Computed values

According to DFT-r2SCAN, NaLiBi2Hf4O12 in Pm has a conduction-band effective mass of 0.88 m0.
At the DFT-PBEsol level, Ga2AlAs3 in P-4m2 (+4.5% biaxial strain in the (110) plane, other dimensions held) shows a mean distance to the closest neighbouring atom of 2.536 Å, a distance from aluminum to the closest atom in its first coordination shell of 2.533 Å and a largest Al–ligand distance in the first coordination shell of 2.533 Å.